Simulation summary

| Compound | Symmetry | Theory | Softest optical mode frequency at q = 0 (negative if unstable) [cm-1] |
|---|---|---|---|
| orthorhombic Cd1 K2 Sn1 | Cmcm, no. 63 | DFT (PBEsol) | 48.43 |